When Mo3CrN4 in P-3m1 (+0.8% strain applied along the [1-100] axis) is calculated with MACE-MPA-0 (machine-learned potential), the energy difference ΔE with respect to the unstrained lattice is 0.902 meV per atom and the tension-positive uniaxial stress is 3.742 GPa.
We ran LAK on In3Ga3AlSb7 in R3m (-3% uniaxial deformation along [0001], cell otherwise fixed) and found that its energy difference ΔE with respect to the unstrained lattice is 9.099 meV per atom and its tension-positive uniaxial stress is -2.833 GPa.
We ran HSEsol on Sn5Ge3Si4 in P3m1 (-4.5% strain applied along the [1-100] axis) (remark: doubtful: it includes the strain energy of another functional's geometry) and found that its energy difference ΔE with respect to the unstrained lattice is 18.38 meV per atom.
We ran LDA on SnMoS4 in P-6m2 (under biaxial strain of +0.75% in the (0001) plane) and found that its energy difference ΔE with respect to the unstrained lattice is 1.702 meV per atom and its average in-plane stress (σxx + σyy)/2 (tensile > 0) is 1.863 GPa.
When hexagonal InGaO3 in P63/mmc (+3% uniaxial deformation along [0001], cell otherwise fixed) is calculated with PBE, the energy difference ΔE with respect to the unstrained lattice is 8.077 meV per atom and the tension-positive uniaxial stress is 6.997 GPa.
When NiFe in R-3m (+1.5% biaxial strain in (0001), no Poisson relaxation) is calculated with PET-OMat-S (machine-learned potential), the energy difference ΔE with respect to the unstrained lattice is 5.738 meV per atom and the average in-plane stress (σxx + σyy)/2 (tensile > 0) is 5.348 GPa.
We ran LDA on cubic barium titanate (under biaxial strain of -0.8% in the (001) plane) and found that its energy difference ΔE with respect to the unstrained lattice is 2.126 meV per atom and its average in-plane stress (σxx + σyy)/2 (tensile > 0) is -3.250 GPa.
We ran PET-OMat-S (machine-learned potential) on Ir6Pt in R-3m (+1% uniaxial deformation along [0001], cell otherwise fixed) and found that its energy difference ΔE with respect to the unstrained lattice is 2.531 meV per atom and its tension-positive uniaxial stress is 5.487 GPa.